compound & system & method & remark & result \\
\hline
hydrolytic cleavage of the Si–Cl bond in SiCl(OH)$_{2}$-Cl in liquid water & neat H₂O, associative path, 3 added explicit H₂O & LC-ωPBE-D3(BJ)/SMD//B3LYP-D4 & this method missed its lab check; a structure keeps a stray imaginary mode & ΔG‡ of the second TS (Si–Cl scission with H transfer, 25 °C) measured from the separated reactants 24.6 kJ mol⁻¹ \\
the aqueous cleavage of the Si-Ge bond of SiH(OH)2-GeH3 (a cluster model of SiGe) by OH⁻ & 3 further explicit waters, etchant at 1 mol/L, associative path & LC-ωPBE-D3(BJ)/SMD//B3LYP-D4 & this method missed its lab check; in ωB97M-V/SMD it lies below a neighboring minimum, so is no barrier from that side & ΔG‡(TS2) with respect to the separated reactants for Si–Ge bond scission at 25 °C 24.7 kJ mol⁻¹ \\
aqueous cleavage of the Si-O bond of Si(OH)2F-OSiH3 (a cluster model of SiO2) by water (helped by NH4⁺) & with 3 extra explicit water molecules and 1 M etchant, via an associative route & r2SCAN-D4/SMD//B3LYP-D4 & this method missed its lab check; in ωB97M-V/SMD it lies below a neighboring minimum, so is no barrier from that side & ΔG(separated reactants → TS2) at 25 °C (H transfer) 38.4 kJ mol⁻¹; free energy of the H-transfer transition state TS3 relative to the isolated reactants at 25 °C 46.2 kJ mol⁻¹ \\
aqueous cleavage of the Si-O bond of Si(OH)-O at a corner of the cage Si4O6, whose other corners bear H (a cluster model of SiO2) by water & neat H₂O, associative path, 3 added explicit H₂O & LC-ωPBE-D3(BJ)/SMD//B3LYP-D4 & this method missed its lab check; in ωB97M-V/SMD it lies below a neighboring minimum, so is no barrier from that side & ΔG(separated reactants → TS2) at 25 °C (H transfer) 37.6 kJ mol⁻¹ \\
F⁻-assisted hydrolysis of the Ge–Si bond in GeH$_{2}$(SiH$_{3}$)-SiH$_{3}$ (SiGe cluster model) in aqueous solution & 1 M etchant, +3 explicit H2O, direct reaction, no adduct formed & r2SCAN-D4/SMD//B3LYP-D4 & this method missed its lab check; in ωB97M-V/SMD it lies below a neighboring minimum, so is no barrier from that side & ΔG‡ of TS2 (2 H transfers) measured from the separated reactants at 25 °C 152.2 kJ mol⁻¹ \\
reaction in water in which HF, acting with acetic acid, cleaves the Si–O bond of a Si(OSiH$_{3}$)$_{3}$-OH cluster used to model SiO$_{2}$ & explicit solvation by 3 extra waters, 1 molar etchant in preassociated form, associative channel & PBE0-D3(BJ)/SMD//B3LYP-D4 & this method missed its lab check; in ωB97M-V/SMD it lies below a neighboring minimum, so is no barrier from that side & ΔG(separated reactants → TS2) at 25 °C (H transfer) 40.5 kJ mol⁻¹ \\
combined attack of H$_{3}$PO$_{4}$ and H$_{3}$O⁺ on B(OH)$_{2}$–OSi(OH)$_{3}$ with B–O bond rupture in water (molecular model of borosilicate glass) & explicit solvation by 3 extra waters, 1 molar etchant in preassociated form, associative channel & LC-ωPBE-D3(BJ)/SMD//B3LYP-D4 & this method missed its lab check; in ωB97M-V/SMD it lies below a neighboring minimum, so is no barrier from that side & ΔG(separated reactants → TS2) at 25 °C (H transfer) 46.4 kJ mol⁻¹; Gibbs free energy of TS3 (B-O bond cleavage) relative to the separated reactants at 25 °C 51.4 kJ mol⁻¹ \\
reaction of Si(OH)$_{2}$F-OH with H$_{3}$PO$_{4}$ in water that breaks the Si-O bond & with 3 extra explicit water molecules and 1 M etchant, via an associative route & r2SCAN-D4/SMD//B3LYP-D4 & this method missed its lab check; in ωB97M-V/SMD it lies below a neighboring minimum, so is no barrier from that side & ΔG(separated reactants → TS2) at 25 °C (H transfer) 18.7 kJ mol⁻¹ \\
reaction of Si(OH)$_{3}$-OH with HF in water that breaks the Si-O bond & with 2 extra explicit water molecules and 1 M etchant, via an associative route & LC-ωPBE-D3(BJ)/SMD//B3LYP-D4 & this method missed its lab check; in ωB97M-V/SMD it lies below a neighboring minimum, so is no barrier from that side & ΔG‡ of TS2 (2 H transfers) measured from the separated reactants at 25 °C 53.1 kJ mol⁻¹ \\
the aqueous cleavage of the Si-Ge bond of Si(GeH3)(OH)2-GeH3 (a cluster model of SiGe) by OH⁻ & 3 further explicit waters, etchant at 1 mol/L, associative path & DLPNO-CCSD(T)/CBS//B3LYP-D4 plus ωB97M-V/SMD solvation & this method missed its lab check; in ωB97M-V/SMD it lies below a neighboring minimum, so is no barrier from that side & ΔG‡(TS2) with respect to the separated reactants for Si–Ge bond scission at 25 °C -3.9 kJ mol⁻¹ \\
H$_{3}$PO$_{4}$-induced Si-Br cleavage in Si(SiH$_{3}$)$_{3}$-Br (halogen-etched Si cluster model, aqueous) & with 3 extra explicit water molecules and 1 M etchant, via an associative route & LC-ωPBE-D3(BJ)/SMD//B3LYP-D4 & this method missed its lab check; no saddle was found, so a constrained structure stands in for it & ΔG‡(TS2) with respect to the separated reactants for Si–Br bond scission at 25 °C 53.5 kJ mol⁻¹ \\
the aqueous cleavage of the Si-N bond of Si(NH2)3-NHSiF3 (a cluster model of silicon nitride) by water (helped by H3PO4) & 3 further explicit waters, etchant at 1 mol/L, associative path & ωB97M-V/SMD//B3LYP-D4 & this method missed its lab check; in ωB97M-V/SMD it lies below a neighboring minimum, so is no barrier from that side & ΔG(separated reactants → TS2) at 25 °C (H transfer) -6.5 kJ mol⁻¹; Gibbs free energy of TS3 (2 H transfers) relative to the separated reactants at 25 °C -6.6 kJ mol⁻¹; fourth transition-state free energy with respect to infinitely separated reactants (hydrogen transfer, 25 °C) 0.0 kJ mol⁻¹; Gibbs free energy of TS5 (H transfer) relative to the separated reactants at 25 °C -2.2 kJ mol⁻¹ \\
peracetic acid oxidation of the Ge-H bond of Ge(OH)$_{3}$-H in water & stepwise oxidative pathway, 1 M etchant, 3 added explicit waters & ωB97M-V/SMD//B3LYP-D4 & this method missed its lab check; probably too high, as this functional overestimates saddles with a long O-O bond & ΔG‡ of TS2 measured from the separated reactants at 25 °C (H–O formation with Ge–H and O–O scission) 135.3 kJ mol⁻¹ \\
the aqueous cleavage of the Si-Si bond of SiH3-SiH3 (a cluster model of silicon) by F⁻ with NH4⁺ & 3 further explicit waters, etchant at 1 mol/L, its parts already together, associative path & LC-ωPBE-D3(BJ)/SMD//B3LYP-D4 & this method missed its lab check; no saddle was found, so a constrained structure stands in for it & ΔG(separated reactants → TS2) for Si–Si bond cleavage at 25 °C 109.2 kJ mol⁻¹; G$_{rel}$ of the 3rd TS (Si-O bond-forming step, T = 25 °C, zero at separated reactants) 113.8 kJ mol⁻¹ \\
breaking of the Si-Ge bond in a cluster model of SiGe, Si(GeH$_{3}$)$_{2}$F-GeH$_{3}$, on reaction with OH⁻ in the aqueous phase & with 3 extra explicit water molecules and 1 M etchant, via an associative route & r2SCAN-D4/SMD//B3LYP-D4 & this method missed its lab check; no saddle was found, so a constrained structure stands in for it & ΔG‡(TS2) with respect to the separated reactants for Si–Ge bond scission at 25 °C -5.4 kJ mol⁻¹ \\
the aqueous cleavage of the Ge-O bond of Ge(OH)3-OH by F⁻ & 3 further explicit waters, etchant at 1 mol/L, associative path & DLPNO-CCSD(T)/CBS//B3LYP-D4 plus ωB97M-V/SMD solvation & this method missed its lab check; in ωB97M-V/SMD it lies below a neighboring minimum, so is no barrier from that side & ΔG‡ of TS2 (2 H transfers) measured from the separated reactants at 25 °C 82.4 kJ mol⁻¹ \\